Calculated properties

## rock-salt ZrC (Fm-3m)
DFT-PBE results
density of states N(E) averaged over approximately EF ± 0.4 eV: 0.164 states/eV per atom
free-carrier plasma energy averaged over all directions: 3.136 eV
bulk resistivity × MFP, directional mean: 31.85 10⁻¹⁶ Ω m²

## tetragonal Hf3Ge2 (P4/mbm), neutral Hf self-interstitial, calculated in a cell of 40 atoms
DFT-r2SCAN results
density of states N(E) averaged over approximately EF ± 0.4 eV: 0.467 states/eV per atom

## trigonal Ga2NAs (P3m1), neutral As monovacancy, calculated in a cell of 36 atoms
DFT-PBE results
density of states N(E) averaged over approximately EF ± 0.4 eV: 0.144 states/eV per atom

## rhombohedral ordered Ta0.6Nb0.4C (R-3m), neutral Nb monovacancy, calculated in a cell of 40 atoms
DFT-r2SCAN results
density of states N(E) averaged over approximately EF ± 0.4 eV: 0.288 states/eV per atom